Computed values

Within DFT-r2SCAN, tetragonal GeSiC (No. 119) is found to have a density of states within about 0.4 eV of the Fermi level of 0.109 states/eV per atom.